First-principles data

| Compound | Symmetry | Theory | Remark | Result |
|---|---|---|---|---|
| BaLi4Sb2 | R-3m | GGA-PBEsol | - | directionally averaged hole effective mass (harmonic mean) 0.319 mₑ |
| Cs$_{2}$ScBr$_{5}$ | P4/mmm | PET-OMAD-S (machine-learned potential) | - | ΔH$_{f}$ -1.94 eV atom⁻¹ |
| Ba$_{2}$SrV$_{3}$O$_{9}$ | P1 | PBE+U | - | maximum atom-resolved spin moment 1.790 μB |
| MnP-type zirconium monotelluride | - | SCAN | - | DOS near E$_{F}$ (about ±0.2 eV) 0.394 states/eV per atom |
| Ni$_{2}$Ge$_{2}$TeSe | P2$_{1}$ | PET-OMat-S (machine-learned potential) | - | bulk modulus B 94 GPa |
| VSn$_{2}$PtS$_{8}$ | P2/m | HSE03 | doubtful: the run may have ended in a false, metastable or unconverged electronic or spin state | maximum atom-resolved spin moment 1.602 μB |
| Hf4NiSb | P4/mcc | BEEF-vdW | - | V/N 20.4 Å^3/atom |
| B$_{2}$Al$_{4}$As$_{5}$P | P3m1 | optB88-vdW | - | directionally averaged hole effective mass (harmonic mean) 0.267 mₑ |